Simulation summary

[r2SCAN+rVV10] amorphous Zr2Al2O7 network, reaction Zr-O + H2O → Zr-OH + H-O of one molecule with one Zr-O bond, attack on Zr bonded to 8 O, cleaving one typical 2.06 Å bond to O that links 3 Zr, at 111° and 121° to that bond (remark: this method missed its lab check on reaction energies; a learned potential made the glass; other bonds change too; the search is unsure in glasses with a metal; the attacked bond doesn't fully break): reaction free energy (25 °C, 1 bar of each gas) = 2.11 eV, reaction free energy (400 °C, 1 bar of each gas) = 2.75 eV, reaction free energy (900 °C, 1 bar of each gas) = 3.58 eV